crystal  space group  system  theory  remark  result  measured
Ba4CaTa3O12  Im-3m  -  hybrid DFT (HSE06)  -  formation enthalpy -3.05 eV/atom  -
MnFe3Ni(110)  I4mm  9.8 Å film  DFT (r2SCAN)  -  near-Fermi-level density of states (DOS, window half-width ≈ 0.2 eV) 0.667 states/eV per atom; spin polarization near the Fermi level -55.27 %; largest on-site spin moment 3.983 Bohr magnetons  -
Nb7Mo  P4/mmm  -  HSEsol  -  near-Fermi-level density of states (DOS, window half-width ≈ 0.4 eV) 1.071 states/eV per atom  -
MgSiO3 post-perovskite  Cmcm  Cr substituting for Mg, 1 in 12  DD-r2SCANH  -  calculated maximum bandgap in the neighbourhood of the Fermi energy 6.248 eV; calculated energy gap between occupied and unoccupied states 6.248 eV; net spin magnetization integrated over the cell 4 Bohr magnetons; largest on-site spin moment 3.374 Bohr magnetons  undoped MgSiO3 (enstatite, Pbca): band gap = 8.8 eV (300 K, normal-incidence specular reflectance)
TiTa2Ge6  C222  -  v2-sregTM  -  near-Fermi-level density of states (DOS, window half-width ≈ 0.4 eV) 0.304 states/eV per atom  -
Ba2SrWO6(010)  C2/m  9.0 Å film  r2SCAN+D3(BJ)-ATM  -  surface formation energy 1.17 J m-2  -
FeB  Cmcm  -  DFT (PBEsol)  -  v_L (polycrystal) 8.430 km s⁻¹; transverse acoustic velocity v_T in polycrystalline form 4.633 km s⁻¹; Debye temperature from elastic constants 777.8 K  -
Co8Ge3Si5  R3  neutral Co-on-Ge antisite defect (CoGe), 64-atom cell, from the pure elements  DFT (PBEsol)  -  defect formation enthalpy ΔH_f 1.22 eV  -
VW2GeSi5  Fmm2  (100) surface, 6.8 Å film  HISS  -  near-Fermi-level density of states (DOS, window half-width ≈ 0.2 eV) 0.205 states/eV per atom; spin polarization near the Fermi level -52.74 %; largest on-site spin moment 2.164 Bohr magnetons  -
fcc Ir  Fm-3m  (311) surface, 10.4 Å film  v2-sregTM  -  near-Fermi-level density of states (DOS, window half-width ≈ 0.2 eV) 1.138 states/eV per atom  -
HfZr2TiS6O2  C2  -  rMS-RPBEl  doubtful  m_e* 4.40 m_e  -
MgPd2As  Pnma  neutral Mg vacancy, 32-atom cell, from the pure elements  PET-MAD-S 1.6 (machine-learned potential)  -  defect formation enthalpy ΔH_f 2.03 eV  -
Rb2MoO2S2  C2/c  -  DFT (r2SCAN)  -  calculated minimum direct energy gap 2.608 eV  -
Nb6Mo5Al  C2/m  neutral Nb monovacancy (VNb) (next to 1 Al, 7 Mo and 6 Nb), 24-atom cell  DFT (PBEsol)  -  near-Fermi-level density of states (DOS, window half-width ≈ 0.4 eV) 0.785 states/eV per atom  -
Fe2Sc4Si3Ge  Cm  -  MACE-MPA-0 (machine-learned potential)  -  incompressibility 105 GPa  -
IrNi5  Amm2  (010) surface, 7.6 Å film  v2-sregTM  -  near-Fermi-level density of states (DOS, window half-width ≈ 0.2 eV) 1.254 states/eV per atom; spin polarization near the Fermi level -48.37 %; largest on-site spin moment 0.879 Bohr magnetons  -
Ta3NbV2C6  P3m1  neutral C vacancy (site 6 of 6), 48-atom cell, from the pure elements  DFT (PBEsol)  -  defect formation enthalpy ΔH_f -0.06 eV  -
Sc3Pd12Sn  P4/mmm  neutral Pd monovacancy (VPd) (site 3 of 5), 32-atom cell, from the pure elements  DFT (r2SCAN)  -  defect formation enthalpy ΔH_f 1.91 eV  -
Au3Ag2Sn3  P6_3/mcm  -  DFT (PBEsol)  -  mean atomic volume 20.8 A^3/atom  -
L10 VIr  P4/mmm  substitutional Zn on the Ir site (Zn_Ir), 1 in 16  DFT (PBEsol)  -  near-Fermi-level density of states (DOS, window half-width ≈ 0.4 eV) 0.974 states/eV per atom  -
delta′-Ti2N  I41/amd  V substituting for Ti, 5% V  DFT (PBEsol)  -  near-Fermi-level density of states (DOS, window half-width ≈ 0.4 eV) 0.488 states/eV per atom  -
MnCo2Si  P4/mmm  neutral Mn monovacancy (VMn), 32-atom cell  DFT (PBEsol)  doubtful: the average over energy may be far from the value at the Fermi level itself, and can even change the other way  spin polarization near the Fermi level 55.30 %  -
Mg4NiO5  C2/m  -  HISS  -  largest on-site spin moment 1.758 Bohr magnetons  -
Hf2Ti2Se5Te3  Pm  2D slab, 1 layer  optPBE-vdW  -  E_vac − E_F 5.16 eV  -
Sc2SbSe  P-6m2  substitutional Bi on the Sb site (BiSb), 1 in 12  DFT (r2SCAN)  -  length of lattice vector a 4.015 Å; c 6.727 Å; average distance from the dopant site to its 6 nearest neighbors 2.929 Å; ΔV/V (per-atom volumes) 0.283 %  -
K2LiScCl6(100)  I4/m  13.8 Å film  r2SCAN+rVV10  -  VBM depth below vacuum 7.23 eV  -
Mg3Y3IrCuZn  P3  -  hybrid DFT (HSE06)  -  near-Fermi-level density of states (DOS, window half-width ≈ 0.4 eV) 0.669 states/eV per atom  -
Hf2CoN2  I4/mmm  -  DFT (PBEsol)  -  elastic stiffness c33 553.2 GPa; elastic stiffness c44 116.5 GPa; Poisson's ratio (Voigt–Reuss–Hill average) 0.251; v_L (polycrystal) 6.088 km s⁻¹; transverse acoustic velocity v_T in polycrystalline form 3.509 km s⁻¹; Debye temperature from elastic constants 515.3 K  -
Ti3GaC  P4/mbm  -  DFT (PBEsol)  -  mean atomic volume 13.9 A^3/atom  -
CaCo2Sn2(100)  I4/mmm  4.2 Å film  PET-OMat-S (machine-learned potential)  -  surface formation energy 0.77 J m-2  -
YTa3N6  P2_1/m  substitutional As on the N site (AsN) (site 6 of 6), 1 in 24  DFT (LDA)  doubtful: it includes the strain energy of another functional's geometry  energy of substitution 5.58 eV  -
BaCaCuBiO5  P4mm  -  PBEsol+DMFT  -  max. long-lived d moment (PM state) 0.039 Bohr magnetons; largest instantaneous d-electron local moment 0.421 Bohr magnetons  -